Simulation summary

GGA-PBEsol gives 2-atom niobium cluster on the (111) surface of silicon, each top Si atom capped by one H (lowest-energy configuration found, surface reaction allowed) (remark: the same calculation in r2SCAN+rVV10 missed its lab check; it reacts with the surface, and a lower structure may well be missing) a binding energy per atom against isolated adatoms (positive if bound) of 0.69 eV and an energy per atom relative to the bulk metal of 2.29 eV.
GGA-PBEsol predicts that antimony cluster (n = 2) on a monolayer MoS<sub>2</sub> support (lowest-energy structure found, unreacted with the surface) (remark: the same calculation in r2SCAN+rVV10 missed its lab check) has a binding energy per atom against isolated adatoms (positive if bound) of 1.37 eV, an energy to detach one atom as an isolated adatom of 2.74 eV and a binding energy per atom against free atoms (positive if bound) of 1.84 eV.
r2SCAN+rVV10 predicts that a 2-atom Ta cluster on TiN(111), with a full layer of O in the places of the next N (lowest form found, unreacted with the surface) (remark: this method missed its lab check; rests on an intact structure that is metastable against reacting with the surface; an idealized termination) has a binding energy per atom against isolated adatoms (positive if bound) of -0.82 eV, an energy to detach one atom as an isolated adatom of -1.65 eV, an energy per atom relative to the bulk metal of 3.30 eV and a binding energy per atom against free atoms (positive if bound) of 5.00 eV.
r2SCAN+rVV10 gives a cluster of 5 Rh atoms on graphene (lowest-energy structure found, unreacted with the surface) (remark: this method missed its lab check) a binding energy per atom against isolated adatoms (positive if bound) of 1.67 eV, an energy to detach one atom as an isolated adatom of 2.29 eV, an energy per atom relative to the bulk metal of 2.71 eV, a binding energy per atom against free atoms (positive if bound) of 3.07 eV and an energy to split into adsorbed clusters of 3 and 2 atoms of 3.61 eV.